Calculated properties

crystal & case & functional & distance from the Mg atom to its nearest neighbour, P (charge 0) [Å] & displacement of the Mg atom from the lattice site (charge 0) [Å] \\
\hline
zinc-blende AlP & Mg-on-Al substitution (Mg_Al) & r²SCAN & 2.44 & 0.08 \\